Computed values

tetragonal Hf4N4Ti in I4/m, tetragonal was studied in DFT (PBEsol), where its lowest Γ-point phonon frequency excluding acoustic modes (imaginary reported as negative) equals 136.9 cm⁻¹. Within r2SCAN meta-GGA, the (010) surface plane of monoclinic AsFeSe in P2_1/c, monoclinic (film 14.5 angstroms in thickness) is found to have a WF of 4.68 eV. Within SOGGA, a neutral magnesium antisite on the barium site in tetragonal Ag7Ba2Mg in P-4m2, tetragonal (supercell of 30 atoms) is found to have a D(E) averaged from about 0.4 eV below to about 0.4 eV above EF of 0.399 states/eV per atom. Within DFT (PBEsol), a vanadium substitutional on iridium in Cu3Au-type Ir3Nb (substituted fraction x = 1/24) is found to have a D(E) averaged from about 0.4 eV below to about 0.4 eV above EF of 0.503 states/eV per atom.